Simulation summary

At the r²SCAN+rVV10 + harmonic transition-state theory on rescaled r²SCAN geometries and vibrations level, diffusion of interstitial O in Ti2N (P4_2/mnm) (along the [001] axis of most rapid transport, exposed to H2O and H2 at 1 bar each, treated as a dilute solid solution with no compound precipitation) (remark: not checked against measurements; one saddle of the network is mostly a move of host atoms, with an assumed prefactor; beyond the dilute limit, so only a formal value) shows a log10 of the permeability in atoms/(m s) (100 °C) of 42.0, a log10 of the permeability in atoms/(m s) (400 °C) of 32.2 and a log10 of the permeability in atoms/(m s) (800 °C) of 27.8. According to ωB97M-V//ωB97X-D3(BJ), the gas-phase dissociation nBuOH⁺ (rearranged) → CH3CH2CH2CH2O⁺ (rearranged) + H (parent molecule: 1-butanol) (remark: not checked against measurements) has a dissociation energy at 0 K of 0.95 eV. According to r²SCAN ΔSCF on r²SCAN+rVV10 geometries, a surface Ti atom (bonded to 5 N, and to N of the adsorbate; level with the adsorbate-free surface's top heavy atom; one of 3 alike) beside intact adsorbed HfCp(NMe2)3 on bare TiN(100) surface (coverage 0.86 × 10¹⁴ cm⁻²) (remark: its lab check passed, but had no case like this; its calibration, in a metal, may not carry over) has a core-level Ti 2p3/2 binding energy (from the Fermi level, calibrated to one measured line) of 454.91 eV. According to DFT-LDA, wurtzite AlN with Zn on 25% of the cation sites and Ta on 12.5% of the cation sites (stress-free, one quasi-random Al30Zn12Ta6N48 cell, single domain) (remark: the same calculation in r2SCAN+rVV10 missed its lab check) has a piezoelectric constant d33 of 10.7 pm/V, a piezoelectric constant d31 of -4.0 pm/V, a piezoelectric constant d15 of -3.5 pm/V and a piezoelectric constant d33,f of a clamped film (along c) of 7.23 pm/V. At the r²SCAN+rVV10 level, Bi single atom on freestanding graphene with a V_6 hole (one C6 ring removed) edged by 6 substitutional O atoms (relaxed adsorption geometry) shows a Bader charge of Bi of 0.05 e, a Hirshfeld moment of Bi of 2.83 μB, a net spin moment of 3 μB and a shortest Bi-O distance of 3.79 Å. At the PBEsol ΔSCF on HSE06 geometries level, a Si atom (bonded to 1 H at 1.55 Å, 1 O at 1.68 Å and 3 Si at 2.36 to 2.58 Å; bonded to the added H; 0.6 Å into the Si0.75Ge0.25 from the interface) at interstitial H (charge -1; 0.2 Å into the amorphous SiO2 from the interface) in a stack of SiO2/strained-Si0.75Ge0.25(001) (in-plane lattice constant of Si) (remark: atoms' shifts narrowly missed their lab check; one small model of the interface; the alloy is an ordered stand-in; the frozen core made Si's shifts 12% too large in test molecules) shows a core-level Si 2p binding-energy shift (relative to the same atom without the defect) of -0.67 eV, an initial-state part of the Si 2p shift (relative to the same atom without the defect) of -0.72 eV and a final-state (screening) part of the Si 2p shift (relative to the same atom without the defect) of 0.05 eV. According to HSE06 hybrid DFT, the Zn_Ga–Zn_Ga complex in InGaZnO4 (P2/m) (Ga and Zn ordered in rows, charge 0, spin 1, about C2h symmetry, nucleus: O with 1 Ga at 1.88 Å and 3 Zn at 1.95 to 2.20 Å, 2.8 Å from the atom with the most spin, mean of 4 alike) has a principal ¹⁷O hyperfine value (smallest in size) of 1.01 MHz, a principal ¹⁷O hyperfine value (middle in size) of 1.08 MHz, a principal ¹⁷O hyperfine value (largest in size) of -7.95 MHz and a core-polarization part of the isotropic ¹⁷O hyperfine coupling of 2.31 MHz. At the PBEsol on rescaled r²SCAN geometries level, a free-standing 0.55 nm diameter [110] nanowire of Au (Fm-3m) (4 atoms per repeat, 300 K, current along the wire) (remark: not checked against measurements) shows a ballistic conductance (Fermi level shifted by -0.2 eV) of 2.95 G₀, a ballistic conductance (Fermi level shifted by -0.1 eV) of 3.00 G₀, a ballistic conductance (Fermi level shifted by +0.1 eV) of 3.00 G₀ and a ballistic conductance (Fermi level shifted by +0.2 eV) of 3.03 G₀.